DFT results

[PBEsol] Ti4Ga2AlGe5 in I-4m2, (105) surface: specific surface energy = 1.67 J m⁻²
[r2SCAN+rVV10] Tl2ZrTe3 in P21/m, (001) surface: specific surface energy = 0.25 J m⁻²
[the study of adsorption in HSE06 (starting from r2SCAN's structures)] monoclinic Sm2W2C3 in C2/m, (100) face: hybrid-DFT (HSE06) adsorption energy for *H = -1.35 eV
[r2SCANh] double perovskite barium manganese tungstate in Fm-3m: calculated energy band gap = 2.77 eV
[HSE06] rhombohedral NdZnPO in R-3m (remark: 4f levels left out): calculated energy band gap = 2.00 eV
[HSE06] tetragonal Ag2GaBS4 in I-4: calculated minimum direct energy gap = 3.00 eV
[r2SCAN] ScPt2Sn in Fm-3m, (110) surface: specific surface energy = 1.00 J m⁻²
[the study of adsorption in the RPA (on RPBE's orbitals and structures)] BiPdS in P213, (100) surface, sites: 2: E(top) − E(best other site) for O in the RPA = 0.14 eV